1. zinc-blende gallium(III) arsenide (space group F-43m, cubic), interstitial C, charge 0, spin 1, about Cs symmetry, nucleus: As with 4 Ga at 2.42 to 2.46 Å, 4.91 Å from the atom with the most spin, mean of 2 alike: DD-PBE0 on HSE06 geometries (remark: the isotropic part lacks core polarization) ⁷⁵As isotropic hyperfine coupling constant a_iso 30.8 MHz, ⁷⁵As anisotropic hyperfine constant b (A∥ = a + 2b) 4.87 MHz